the reaction CH3CH2OH* → CH3CH2O* + H* on Ru(0001) precovered with 1.9 (EtCp) per nm², 1.59 nm² cell / harmonic transition-state theory on RPBE//rev-vdW-DF2 (remark: the reactant is unbound in this method, so this means little) / log₁₀ of the forward rate constant kf (s⁻¹) at 200 °C 10.5 / log₁₀ of the forward rate constant kf (s⁻¹) at 300 °C 11.0 / log₁₀ of the forward rate constant kf (s⁻¹) at 400 °C 11.4
CH3N(CH)CH2* → CH3N(C)CH2* + H* on Mo(110) / harmonic transition-state theory on rev-vdW-DF2 (remark: this method missed its lab check on barriers) / log₁₀ of the forward rate constant kf (s⁻¹) at 200 °C 8.5 / log₁₀ of the forward rate constant kf (s⁻¹) at 300 °C 9.3 / log₁₀ of the forward rate constant kf (s⁻¹) at 400 °C 9.9 / lg(k_rev/s⁻¹) at 300 °C, site-normalised, unit coverages 5.5